First-principles data

* LiPdIn2 (Fm-3m): MS2 density of electronic states g(E) within roughly 0.2 eV on either side of the Fermi level 0.271 states/eV per atom, ⟨vF⟩ 10.32 10⁵ m/s
* Ni2Cu5 (R-3m), +1.2% biaxial strain in the (0001) plane: r²SCAN density of electronic states g(E) within roughly 0.2 eV on either side of the Fermi level 0.518 states/eV per atom
* BaCo2CN (Fmmm), +3% biaxial strain in the (001) plane, other dimensions held: PBEsol density of electronic states g(E) within roughly 0.2 eV on either side of the Fermi level 0.577 states/eV per atom, total energy per atom referenced to zero strain 39.95 meV/atom, average in-plane normal stress (+ tensile, − compressive) 11.97 GPa
* PtNi3SiGe3 (Pm), +4.5% shear strain between [100] and [010]: PW91 density of electronic states g(E) within roughly 0.2 eV on either side of the Fermi level 0.353 states/eV per atom
* GaAlNAs (P3m1), on the lattice of GaAlNP: LDA density of electronic states g(E) within roughly 0.2 eV on either side of the Fermi level 0.100 states/eV per atom
* MnAl2B6 (C2/m): PBEsol density of electronic states g(E) within roughly 0.2 eV on either side of the Fermi level 0.288 states/eV per atom, DOS spin polarization near EF 21.04 %
* tetragonal caesium superoxide (I4/mmm), +2% biaxial strain in the (001) plane, other dimensions held: SCAN density of electronic states g(E) within roughly 0.2 eV on either side of the Fermi level 2.326 states/eV per atom, ⟨vF⟩ 0.906 10⁵ m/s, total energy per atom referenced to zero strain 2.637 meV/atom, average in-plane normal stress (+ tensile, − compressive) 1.116 GPa
* tantalum(IV) carbide (P63/mmc): PBEsol density of electronic states g(E) within roughly 0.2 eV on either side of the Fermi level 0.436 states/eV per atom, E − E_rocksalt 232.2 meV/atom
* PbHg3SeTe3 (P4/mmm): PBEsol+D3(BJ) (remark: doubtful) density of electronic states g(E) within roughly 0.2 eV on either side of the Fermi level 0.444 states/eV per atom
* LaVGe3 (P63/mmc): PBEsol density of electronic states g(E) within roughly 0.2 eV on either side of the Fermi level 0.493 states/eV per atom
* PtSn4 (Ccce), -1.2% biaxial strain in the (001) plane: PBE density of electronic states g(E) within roughly 0.2 eV on either side of the Fermi level 0.330 states/eV per atom
* diindium monoxide (Pn-3m): PBE density of electronic states g(E) within roughly 0.2 eV on either side of the Fermi level 0.552 states/eV per atom
* Ta3V3GaGe (R3), at 5 GPa: PBEsol density of electronic states g(E) within roughly 0.2 eV on either side of the Fermi level 1.488 states/eV per atom
* CoAu2Cu (C2/m), +6.75% shear strain between [100] and [010]: PBEsol density of electronic states g(E) within roughly 0.2 eV on either side of the Fermi level 1.016 states/eV per atom, ⟨vF⟩ 2.620 10⁵ m/s, DOS spin polarization near EF -72.49 %, largest local magnetic moment (spin contribution) 1.724 Bohr magnetons, total energy per atom referenced to zero strain 9.490 meV/atom, shearing stress 3.104 GPa
* L12 Pd3Au, +1% biaxial strain in the (110) plane: r²SCAN density of electronic states g(E) within roughly 0.2 eV on either side of the Fermi level 1.180 states/eV per atom, total energy per atom referenced to zero strain 2.440 meV/atom, average in-plane normal stress (+ tensile, − compressive) 2.478 GPa
* WBiI (P-6m2), at 1 GPa: rev-vdW-DF2 density of electronic states g(E) within roughly 0.2 eV on either side of the Fermi level 0.943 states/eV per atom
* SrMg (Pm-3m), on the lattice of SrHg: PBE+SOC density of electronic states g(E) within roughly 0.2 eV on either side of the Fermi level 0.806 states/eV per atom, ⟨vF⟩ 4.721 10⁵ m/s
* CdBe2Ge2 (P4/nmm): PBE+D3 density of electronic states g(E) within roughly 0.2 eV on either side of the Fermi level 0.189 states/eV per atom
* WVSe2Te2 (P-6m2), on the lattice of WMoSe2Te2: r²SCAN density of electronic states g(E) within roughly 0.2 eV on either side of the Fermi level 0.246 states/eV per atom, DOS spin polarization near EF 35.72 %, largest local magnetic moment (spin contribution) 1.198 Bohr magnetons
* VSnSe4 (P3m1), -3% biaxial strain in the (0001) plane: PBE density of electronic states g(E) within roughly 0.2 eV on either side of the Fermi level 0.352 states/eV per atom, DOS spin polarization near EF 65.17 %, largest local magnetic moment (spin contribution) 1.540 Bohr magnetons
* YCu (Pm-3m): PBEsol density of electronic states g(E) within roughly 0.2 eV on either side of the Fermi level 0.597 states/eV per atom, ⟨vF⟩ 5.725 10⁵ m/s
* calcite-type iron(III) borate (R-3c), +1.6% uniaxial strain along [0001]: PBEsol (remark: not the ground state) density of electronic states g(E) within roughly 0.2 eV on either side of the Fermi level 0.733 states/eV per atom, DOS spin polarization near EF -41.19 %, largest local magnetic moment (spin contribution) 3.884 Bohr magnetons, total energy per atom referenced to zero strain 0.953 meV/atom, uniaxial normal stress (compression negative) 2.624 GPa; vs measured: unstrained FeBO3 (R-3c): ordered moment 4.7 μB (for Fe, 77 K)
* TaMoCo6 (P4/mmm): LDA density of electronic states g(E) within roughly 0.2 eV on either side of the Fermi level 0.948 states/eV per atom, largest local magnetic moment (spin contribution) 0.000 Bohr magnetons
* bcc metallic silver: PBEsol (remark: doubtful) density of electronic states g(E) within roughly 0.2 eV on either side of the Fermi level 0.281 states/eV per atom